DFT results

1. bare Mo(110) surface, reaction Ru(tmm)(CO)3 → C7H5O3Ru* + H* (by C-H scission; Ru(tmm)(CO)3 = tricarbonyl(trimethylenemethane)ruthenium) at a full inhibitor layer of 3-hexyne (bound by hexyne → C6H9* + ½ H2; 3.3 per nm²), less one molecule per cell,, 1.54 nm² surface unit cell, gas-phase pressure of 10 Pa: transition-state theory on optB88-vdW//r²SCAN+rVV10 (remark: not checked against measurements; an unconfirmed saddle; with estimated vibrations) Arrhenius activation energy of the reaction from the adsorbed state (250 °C) 1.15 eV, log10 of the rate constant of the reaction from the adsorbed state in s⁻¹ (250 °C) 2.0, log10 of the reverse rate constant in s⁻¹ (250 °C) 1.6, log10 of the reaction probability per collision (250 °C) -3.7
2. isolated HfO2(111) slab of 5 cation planes built from the cubic P-43m phase, at +3% biaxial strain, bare, held to its symmetry: r²SCAN+rVV10 (remark: not checked against measurements; keeps its phase only while its symmetry is held) spacing between cation layers 1 and 2 (counted from the polarization's positive face) 2.789 Å, spacing between cation layers 2 and 3 (counted from the polarization's positive face) 2.832 Å, spacing between cation layers 3 and 4 (counted from the polarization's positive face) 2.828 Å, spacing between cation layers 4 and 5 (counted from the polarization's positive face) 2.785 Å
3. cubic indium(III) oxide, nitrogen-for-oxygen substitution (N_O), defect charge -1, C1 point symmetry: PBEsol at r²SCAN's lattice mean distance from N to 4 In neighbours (for the defect's N) 2.132 Å
4. gas-phase reaction Co(acac)(C2H4)2 → Co(acac)(C2H4) + C2H4, acac: acetylacetonato: ωB97M(2)//PBE0-D3(BJ) (remark: this method missed its lab check; a ground state's spin is unsure) bond dissociation enthalpy at 298 K 70.3 kJ/mol